Calculated properties

Calculations on a surface Hf atom (bonded to 5 O, and to Cl of the adsorbate; 0.9 Å below the adsorbate-free surface's top heavy atom; one of 2 alike) beside the adsorbed product of the step HfCl3* → HfCl2* + Cl* (earlier: HfCl4 dissociates at its bond to Cl) on bare monoclinic-phase HfO2 (-111) substrate (adsorbate coverage of 0.76 per nm²) with PBEsol ΔSCF on r²SCAN+rVV10 geometries (remark: its lab check passed, but had no case like this; the product may have lower forms; less sure for a transition metal in a compound) yield a core-level Hf 4f7/2 binding-energy shift (relative to the substrate's own line) of 0.11 eV.